First-principles data

| compound | symmetry | theory | calculated band-gap energy [eV] |
|---|---|---|---|
| MgY2Ag | I-4m2 | HSE | 0.00 |
| Pb8S5SeTe2 | P2/m | HSE | 0.66 |